Calculated properties

1. Mn2CoPd [#123]: PET-OMat-S (machine-learned potential) modulus of rigidity (Hill average) 61.00 GPa, E_VRH 161.4 GPa, Poisson's ratio (Voigt–Reuss–Hill average) 0.323, longitudinal wave speed cL in a polycrystal 5.257 km/s, polycrystalline transverse sound velocity 2.690 km/s, elastic-constant Debye temperature TD 376.3 K
2. Rb2Sn2AsBi [#156], on the lattice of Rb2Sn2SbBi: SevenNet-l3i5 (machine-learned potential) modulus of rigidity (Hill average) 5.43 GPa, E_VRH 13.62 GPa, C11 15.41 GPa, C12 4.36 GPa, C13 6.08 GPa, C33 20.76 GPa
3. MgHfPtZn [#131]: PET-OMAD-S (machine-learned potential) modulus of rigidity (Hill average) 49.51 GPa, E_VRH 131.7 GPa, C11 201.8 GPa, C12 69.61 GPa, C13 113.8 GPa, C33 166.3 GPa
4. MoCo2PtSi5 [Cm]: MACE-MPA-0 (machine-learned potential) modulus of rigidity (Hill average) 48.56 GPa, E_VRH 133.3 GPa, Poisson's ratio (Voigt–Reuss–Hill average) 0.373, longitudinal wave speed cL in a polycrystal 5.866 km/s, polycrystalline transverse sound velocity 2.643 km/s, elastic-constant Debye temperature TD 363.2 K
5. PtCuPO2 [#36]: DFT (r2SCAN) modulus of rigidity (Hill average) 43.63 GPa, E_VRH 117.6 GPa, Poisson's ratio (Voigt–Reuss–Hill average) 0.347, longitudinal wave speed cL in a polycrystal 4.827 km/s, polycrystalline transverse sound velocity 2.335 km/s, elastic-constant Debye temperature TD 329.4 K
6. Al5N3PAs [R3m]: PET-MAD-S 1.6 (machine-learned potential) modulus of rigidity (Hill average) 53.22 GPa, E_VRH 140.5 GPa, C11 192.9 GPa, C12 70.21 GPa, C13 96.36 GPa, C33 289.4 GPa
7. Ni5PtCu10 [#65]: MACE-MPA-0 (machine-learned potential) modulus of rigidity (Hill average) 58.84 GPa, E_VRH 156.3 GPa, Poisson's ratio (Voigt–Reuss–Hill average) 0.328, longitudinal wave speed cL in a polycrystal 4.852 km/s, polycrystalline transverse sound velocity 2.453 km/s, elastic-constant Debye temperature TD 358.3 K
8. BaSr2Cd3O6 [#5]: MACE-MPA-0 (machine-learned potential) modulus of rigidity (Hill average) 18.85 GPa, E_VRH 51.49 GPa, Poisson's ratio (Voigt–Reuss–Hill average) 0.366, longitudinal wave speed cL in a polycrystal 4.067 km/s, polycrystalline transverse sound velocity 1.869 km/s, elastic-constant Debye temperature TD 234.4 K